crystal, case, method, remark, Ge 3d5/2 chemical shift referenced to the germanium atom bonded to 4 H in the free GeH₄ molecule [eV]
clean (101̄0) surface of wurtzite ZnO, "Ge atom (in GeH3; bonded to 3 H, and to O of the surface) of reacted GeH4 (split into GeH3 (on O) and H (on Zn)), adsorption density 0.75 nm⁻²", PBEsol ΔSCF on r2SCAN+rVV10 geometries, not checked against measurements; a 3p hole stands in for the 3d one; other products may be lower, -0.46